Calculated properties

Cd5SeS4 (R3m), Se vacancy by HSE06 (remark: further charges may be stable) => trap level E$_t$ − E$_v$ (2+/0) 0.85 eV, trap depth E$_c$ − E$_t$ (2+/0) 0.86 eV